compound	space group	system	theory	remark	result	measured
Bi2O3	C2/c	-	r2SCAN+rVV10	-	magnetic moment per atom 0.00 μ_B/atom	-
MgAl2O4 spinel	Fd-3m	temperature: 300	hybrid DFT (HSE06)	-	phonon thermal conductivity along c at 300 K from Boltzmann transport calculations with the HSE06 hybrid functional 36.16 W m⁻¹ K⁻¹	thermal conductivity 0.15 W/(cm K) (spinel, single crystal, 298 K)
(100) half-Heusler BiNiSc surface	F-43m	spin-paired calculation	DFT (r2SCAN)	may be polar	surface energy γ 1.40 J m⁻²	-
Cs3Rb5(SeH)4I4	R3m	-	r2SCAN+rVV10	-	E_f -1.19 eV/atom	-
tetragonal ZrSi (zirconium silicide)	I41/amd	(110) surface plane	DFT (r2SCAN)	-	workfunction 4.10 eV	-
cubic intermetallic Co3Ni	Pm-3m	-	DFT (r2SCAN)	-	cell volume per atom 10.7 Å^3/atom	-
(110) triclinic Al2Cs2OSe3 surface	P-1	-	DFT (r2SCAN)	-	surface energy γ 0.09 J m⁻²	-
rhombohedral GaAlO3 (gallium aluminum oxide)	R-3	-	DFT (r2SCAN)	-	cell volume per atom 9.1 Å^3/atom	-
rhombohedral BiAs (bismuth arsenide)	R3m	-	r2SCAN+D4	-	theoretical density 8.41 g cm⁻³; E_hull (compound itself excluded from the hull) -44 meV per atom; electronic density of states at the Fermi level N(E_F) 0.02 per eV per atom	-
(201) tetragonal intermetallic Ta13Nb2 surface	P42/mnm	-	DFT (r2SCAN)	-	workfunction 3.92 eV	-
tetragonal Re4Al7Ge (rhenium aluminum germanide)	P4mm	-	DFT (r2SCAN)	-	cell volume per atom 14.3 Å^3/atom	-
monoclinic Cs3KNa2Y2O2F10	C2/c	element: O, hole: whole	r2SCAN, with a whole hole	-	position of the first maximum in the first derivative of the full-core-hole O K-edge XAS spectrum 531.6 eV; energy of the first absorption maximum at the oxygen K edge in the full-core-hole (FCH) approximation 531.9 eV; absorption cross-section at the first O K-edge peak with a full core hole 4.349 Mb; O K-edge XAS energy at maximum intensity, E_max (FCH) 531.9 eV	-
orthorhombic NaTiO2 (sodium titanium oxide)	Pmmn	-	DFT (r2SCAN)	-	E_f -2.66 eV/atom	-
(100) cubic TiZr3Sr8Ge4O24 surface	Pm-3m	-	DFT (r2SCAN)	-	surface energy γ 1.20 J m⁻²	-
tetragonal Na4NiPdC12 (sodium nickel palladium carbide)	P4/mmm	-	hybrid DFT (HSE06)	without LO-TO splitting	maximum zone-center phonon frequency (no LO-TO splitting) 2193 cm-1	-
orthorhombic MgCdSb2 (magnesium cadmium antimonide)	P212121	(102) surface plane	DFT (r2SCAN)	perhaps lowered by a distortion	surface energy γ 0.48 J m⁻²	-
triclinic intermetallic Na2ZnPbSn4	P1	temperature: 600, carriers: holes, doping: 19	AMSET, without screening, in r2SCAN with spin-orbit coupling	-	AMSET-predicted Seebeck coefficient α at n_h = 10¹⁹ cm⁻³ and T = 600 K 335 μV K⁻¹	-
TiV2B4	Immm	(010) surface	DFT (r2SCAN)	-	surface energy γ 4.01 J m⁻²	-
alpha-CuI2O6	-	-	r2SCAN+U	-	E_f -0.49 eV/atom	CuI2O6 (phase not stated): formation enthalpy -388 kJ/mol (298.15 K)
tetragonal Mg2CdSb6 (magnesium cadmium antimonide)	I4122	-	r2SCAN+rVV10	-	E_f -0.17 eV/atom	-
rhombohedral TiSc2B4N	R-3m	-	DFT (r2SCAN)	-	300 K resistivity of 8-nm-wide square nanowires from r2SCAN, corrected for spin-orbit interaction where applicable 23.8 micro-ohm cm; Drude momentum relaxation time of electrons at 300 K in r2SCAN, with any spin-orbit coupling correction included 28.6 fs; phonon contribution to the resistivity at 77 K from Ziman's formula with the r2SCAN functional and any spin-orbit coupling (SOC) correction 0.35 micro-ohm cm; Drude plasma frequency from r2SCAN, SOC-corrected where applicable 3.41 eV; phonon-limited temperature coefficient of resistivity α (300 K) 0.554 % per K; ratio of worst-direction to best-direction resistivity in r2SCAN, after any SOC correction 4.77	-
hexagonal Hf2Ti3RhSb3 (hafnium titanium rhodium antimonide)	P63/mcm	-	DFT (PBEsol)	-	bulk modulus B_0 131 GPa	-
hexagonal LuTaB4 (lutetium tantalum boride)	P6/mmm	(10-12) surface plane	DFT (r2SCAN)	-	workfunction 3.96 eV	-
Li2Sr2Ca2Ge2Te4Se3	Cm	-	r2SCAN, of the electrons alone, at long wavelengths	-	birefringence Δn 0.730; index of refraction 3.001	-
monoclinic SrNd2Te4 (strontium neodymium telluride)	P2/m	(111) surface plane	r2SCAN+rVV10	-	surface energy γ 0.43 J m⁻²	-
RuPdAl2	P4/mmm	spin-orbit: if heavy	phonons alone in r2SCAN, at 300 K	-	resistivity due to phonon scattering at 300 K, calculated with the r2SCAN functional and any correction for spin-orbit interaction 4.02 micro-ohm cm; electron mean free path λ at 300 K (r2SCAN, with any SOC correction) 51.0 nm	-
CuNb3O8	P-1	temperature: 300	DFT (r2SCAN)	-	lattice contribution to the thermal conductivity at 300 K, maximized over direction (Boltzmann equation, r2SCAN functional) 7.96 W m⁻¹ K⁻¹; average lattice thermal conductivity κ_L at 300 K without isotope scattering (Boltzmann transport equation, r2SCAN) 5.81 W m⁻¹ K⁻¹; four-phonon (4ph) share of scattering among the phonons responsible for heat transport at 300 K from the Peierls–Boltzmann equation in r2SCAN 10.4 %; phonon mean free path at 50% cumulative lattice thermal conductivity at 300 K (BTE, r2SCAN) 12.8 nm; κ_lat along the a axis at 300 K from the phonon Boltzmann equation in r2SCAN 6.97 W m⁻¹ K⁻¹; κ_L along b at 300 K (r2SCAN, phonon BTE) 7.65 W m⁻¹ K⁻¹	-
orthorhombic TaNiB (tantalum nickel boride)	Pnma	-	DFT (r2SCAN)	-	theoretical density 12.79 g cm⁻³; E_hull (compound itself excluded from the hull) -29 meV per atom; E_coh per atom 6.94 eV/atom; electronic density of states at the Fermi level N(E_F) 0.08 per eV per atom	-
Suzuki-type Li6MgCl8	Fm-3m	-	hybrid DFT (HSE06)	-	calculated energy band gap 7.50 eV	-
hexagonal intermetallic Zn2GaAl3	P63/mmc	-	DFT (r2SCAN)	-	width of the spectral range with hyperbolic behavior 0.00 eV; chroma in the L*a*b* color space 1; L* colour parameter 97; a* -1; CIELAB yellow-blue coordinate b* 1; lowest of the three principal plasma energies 8.53 eV	-
CdZnAs4	F222	temperature: 900, bands: hse06, carriers: holes, doping: 19	strained cells' stresses (r2SCAN+rVV10)	-	longitudinal elastic constant supplied to AMSET 88 GPa	-
rhombohedral Ca6Ta7N14 (calcium tantalum nitride)	R-3	wavelength: 555, thickness: 200	PBEsol, from the optical spectrum	-	intraband plasma frequency 3.64 eV	-